Formula  Case  Functional  Remark  Result
substitutional Si on an Mo site at the coincidence interface between tetragonal MoSi<sub>2</sub>(110) and Ti(0001)  interfacial area of 0.71 nm² per antisite, 4:9 surface-cell matching, rotated 0.1°, strains of 2.8% and 2.5% applied to Ti  DFT (PBEsol)  the same calculation in r2SCAN missed its lab check; an idealized interface, with no sites tried inside the Ti; the conductor would break within itself first  ΔW<sub>sep</sub> per antisite (Rice–Wang, antisite on the Ti fracture surface, negative if embrittling) 0.02 eV
Si substituting for Co at the coincidence interface of Si-terminated CoSi2(111) with Ru(0001)  interfacial area of 0.86 nm² per antisite, 7:13 surface-cell matching, rotated 5.2°, strains of 2% and 2% applied to Ru  RPBE  the same calculation in r2SCAN missed its lab check; an idealized interface, with no sites tried inside the Ru; the conductor would break within itself first  ΔW<sub>sep</sub> per antisite (Rice–Wang, antisite on the Ru fracture surface, negative if embrittling) -0.27 eV
substitutional Ni on the Al sublattice at the NiAl(110)/N-terminated wurtzite AlN(000-1) coincidence interface  one antisite atom per 0.93 nm², 8:11 coincidence of surface cells, 12.4° rotation, AlN strained by 3.7% and -2.7%  DFT (PBEsol)  the same calculation in r2SCAN missed its lab check; an idealized interface, with no sites tried inside the AlN; the conductor would break within itself first  Rice–Wang change in the work of separation per antisite atom on the NiAl fracture surface (negative if embrittling) 0.25 eV